| crystal | system | functional | remark | result |
|---|---|---|---|---|
| interface between fcc Rh(111) and CsCl-type RuSi(110) | listed bottom to top, 15:8 surface-cell match, strain ≤ 1.1%, close-packed rows parallel | r2SCAN | this method missed its lab check; an idealized interface; it has moments that may be an artifact | work of adhesion of RuSi on Rh 3.88 J m-2 |
| c-In2O3 | point defect N(i), charge 0, spin 1/2, about C1 symmetry, nucleus: O with 4 In at 2.14 to 2.25 Å, 2.78 Å from the atom with the most spin | HSE06 | - | spin-up minus spin-down p occupation in the atom's PAW sphere 0.015 electrons |
| the gas-phase reaction Y(NEtMe)3 → Y(NEtMe)2 + NEtMe | - | r2SCAN-D4//PBE0-D3(BJ) | not checked against measurements | bond dissociation enthalpy (BDE) at 298 K 326.5 kJ/mol |
| gas-phase dissociative ionization e⁻ + TiCl2(OEt) → TiCl(OEt)⁺ + Cl + 2 e⁻ | - | ωB97M-V//ωB97X-D3(BJ) | not checked against measurements | thermodynamic threshold energy at 0 K 11.75 eV |
| hydroxylated (111)-oriented slab of bixbyite Y2O3 with 3.1 bridged OH groups per nm² | C atom (in C2H5S; bonded to 2 H, C and S) of the adsorbed product of the step OH* + EtSH → SEt* + H2O, adsorption density 0.52 nm⁻² | r2SCAN on r2SCAN+rVV10 geometries | the product may have lower forms | C Bader charge (ground state) -0.03 e; Bader charge of C with the core hole (hole charge included) -1.04 e; adsorbate's uptake of Bader electrons in response to core ionisation (overstates the charge transfer) 0.18 |
| non-crystalline InGaZnO4 | O atom (bonded to 1 In, 1 Ga and 1 Zn; 2.74 Å from the defect) at an O vacancy (charge +2; the missing O was bonded to 1 In and 2 Ga; nearest metals In at 2.1 Å, Ga at 2.6 Å, Ga at 2.7 Å, Ga at 2.8 Å and Zn at 3.0 Å) | r2SCAN | such values missed their lab check; a learned potential made the glass; includes a lasting rearrangement of the glass | NQCC C_Q for ¹⁷O 5.96 MHz; asymmetry ηQ of the quadrupole coupling tensor 0.46 |
| single Mo atom on free-standing monolayer 1H-TaS2 with one S of the top layer substituted by O | adsorbed state for incidence from below | rev-vdW-DF2 | - | Bader charge on the Mo atom 0.71 e; Mo magnetic moment (Hirshfeld) 0.00 μ_B; total spin magnetic moment 0 μ_B; closest Mo–S distance 2.24 angstrom; closest Mo–Ta distance 2.64 angstrom |
| gas-phase reaction V(NEt2)4 → VH(NEt2)3 + EtN=CHMe | - | ωB97M-V//PBE0-D3(BJ) | not checked against measurements | single-step enthalpy barrier at 298 K 196.0 kJ/mol; activation Gibbs energy ΔG‡ at 298 K and 1 bar for a single step 201 kJ/mol; activation Gibbs energy ΔG‡ at 500 K and 1 bar for a single step 203 kJ/mol; activation Gibbs energy ΔG‡ at 700 K and 1 bar for a single step 204 kJ/mol |
| reaction [In(H2O)6]³⁺ + Br⁻ ⇌ [InBr(H2O)5]²⁺ + H2O in aqueous solution | - | PBE0-D3(BJ)/SMD//B3LYP-D4 with no outer waters | the same calculation in ωB97M-V/SMD missed its lab check; the method's mean absolute error on like measurements is 8.8 log units | log₁₀ K_bind (25 °C) 12.4 |
| C54 TiSi2 | Sn(Ti)-v(Ti) pair, minimum-energy geometry along the jump path | r2SCAN | a rival form or path lies close; not checked against measurements | lowest principal value of the force dipole tensor (positive when it dilates the crystal) 0.8 eV; middle principal value of the elastic dipole tensor Pij (positive = expands the crystal) 10.0 eV; largest principal value of the elastic dipole tensor (positive for lattice expansion) 13.5 eV |
| α-SiO2(0001) (quartz) with 9.7 geminal Si–OH groups per nm² | surface O atom (bonded to Si, and to Zr of the adsorbate; accepting an H bond from O; 0.3 Å above the adsorbate-free surface's top heavy atom) beside reacted Zr(NMe2)4 (turned into C8H25N4Zr (with H from the slab, on O)), adsorption density 0.70 nm⁻² | r2SCAN+rVV10 | other products may be lower | O–Si bond length 1.60 angstrom; length of the O-Zr bond to the adsorbed species 2.18 angstrom; H···A hydrogen-bond length (accepted from O) 1.82 angstrom |
| gaseous BCl(OH2) | name: aquachloroboron | CCSD(T)//ωB97X-D3(BJ) | not checked against measurements | ionization energy without geometry relaxation 10.55 eV; adiabatic IE 7.51 eV; vertical EA 0.06 eV |
| the gas-phase dissociation HfOF⁻ → HfF + O⁻ | - | ωB97M-V//ωB97X-D3(BJ) | not checked against measurements | fragmentation energy at 0 K 7.49 eV |
| adsorbed O3 on Ir(111) | - | detailed balance with unit sticking on rev-vdW-DF2 | this method missed its lab check on binding energies; some starts fell apart, so it may be short-lived | desorption rate constant at 200 °C, log10(k/s⁻¹) -11.4; desorption rate constant at 300 °C, log10(k/s⁻¹) -6.6; desorption rate constant at 400 °C, log10(k/s⁻¹) -3.2 |
| amorphous In-Zn oxide (In:Zn = 1:1) | In atom (bonded to 5 O; to 6 O without the defect; 2.53 Å from the defect) at an O vacancy holding two H (charge 0; as two H on metals; the missing O was bonded to 4 In; nearest metals In at 2.1 Å, In at 2.1 Å, In at 2.3 Å, In at 2.5 Å and In at 3.5 Å) | HSE06 on r2SCAN geometries | such values missed their lab check, which had only other elements; a learned potential made the glass; includes a lasting rearrangement of the glass | nuclear quadrupole interaction constant C_Q(¹¹⁵In) -226 MHz |
| the gas-phase dissociation InCl2(OH) → InCl(OH) + Cl | - | PBE0-D3(BJ)//ωB97X-D3(BJ) | not checked against measurements | bond dissociation energy at 0 K 3.63 eV |